Calculated properties

compound; symmetry; functional; volume [Å^3/atom]
BaRh2Ga; P6_3/mmc; r²SCAN+rVV10; 23.4